{"compound": "TiSn7O16", "space_group": "Immm", "method": "DFT (r2SCAN)", "lattice thermal conductivity along a at 300 K by the Boltzmann equation in r2SCAN [W/(m K)]": 23.98, "lattice thermal conductivity along b at 300 K by the Boltzmann equation in r2SCAN [W/(m K)]": 21.74, "lattice thermal conductivity along c at 300 K by the Boltzmann equation in r2SCAN [W/(m K)]": 24.69, "free path beyond which half of the heat is carried at 300 K by the Boltzmann equation in r2SCAN [nm]": 75.0, "mean lattice thermal conductivity with one isotope of each element at 300 K by the Boltzmann equation in r2SCAN [W/(m K)]": 24.18, "share of the heat-carrying phonons' scattering that is by four-phonon collisions at 300 K by the Boltzmann equation in r2SCAN [%]": 4.0}
{"compound": "Ru6Al5As", "space_group": "No. 71", "method": "DFT (r2SCAN)", "net moment [μB per atom]": 0.0}
{"compound": "RbCuBr2", "space_group": "No. 15", "method": "r2SCAN+rVV10", "volume [Å³ per atom]": 30}
{"compound": "TaMoN", "space_group": "No. 129", "method": "DFT (r2SCAN)", "energy of formation [eV per atom]": -0.9}
{"compound": "Pd3P2S8", "space_group": "P-3m1", "method": "HSE06, on the structure from r2SCAN+rVV10, of the electrons alone, at long wavelengths", "birefringence in HSE06": 0.088, "refractive index in HSE06": 2.404}
{"compound": "Sb2TeSe2", "space_group": "No. 12", "method": "hybrid DFT (HSE06)", "calculated band gap [eV]": 0.7}
{"compound": "Sr3Hg2", "space_group": "No. 127", "method": "DFT-PBEsol", "density [g/cm³]": 6.32, "states at Fermi level [per eV per atom]": 0.82}
{"compound": "Sc3VO6", "space_group": "No. 148", "method": "r2SCAN+U with independent particles and r2SCAN+U's gap, at long wavelengths", "long-wave birefringence by independent particles": 0.013, "long-wave refractive index by independent particles": 2.15}